Computed values

Crystal  Case  Method  Remark  Result
solid Os(C5Me5)(C10H11) (C10H11 has SMILES [CH2-]C(C)=Cc1ccccc1)  molecular crystal, space group P21/c, 4 formula units per primitive cell, hypothetical packing copied from the Ru analogue  rev-vdW-DF2  -  average length of the Os–C bonds 2.215 Å; shortest intermolecular d(C···H) 2.64 Å; smallest intermolecular H–H separation 2.15 Å; smallest intermolecular C–C separation 3.49 Å
reaction 2 MoOCl4(g) + 2/3 Si3H8(g) → MoSi2(s) + MoO2Cl2(g) + 3 Cl2(g) + 8/3 H2(g)  -  r²SCAN+rVV10//rev-vdW-DF2  this method missed its lab check, putting depositions too far uphill  electronic energy change of the reaction, ΔE 4.86 eV; reaction free energy ΔG(T = 200 °C, pi = 1 bar for each gas) 2.57 eV; reaction free energy ΔG(T = 300 °C, pi = 1 bar for each gas) 2.14 eV; reaction free energy ΔG(T = 400 °C, pi = 1 bar for each gas) 1.70 eV